Calculated properties

* FrRb2SbTe4 (space group I-42m): PET-MAD-S 1.6 (machine-learned potential) (remark: without LO-TO splitting) highest optical phonon frequency at Γ 177 cm-1
* SiC (space group P3m1), (11-20) in-plane biaxial strain of +1%: hybrid DFT (HSE06) calculated lowest direct bandgap 3.792 eV, m_h* (harmonic average over directions) 0.587 m_e; vs experiment: SiC (6H, P63mc): hole mass = 1 m_e (p-type, Hall measurements); unstrained SiC (3C, F-43m): smallest direct gap = 6.0 eV (298 K)
* In7Zn5 (space group Pmm2): hybrid DFT (HSE06) calculated band gap E_g 0.00 eV
* ordered SrSe0.4S0.4Te0.2 (space group Immm): DFT (r2SCAN) V/N 31.0 Å³ per atom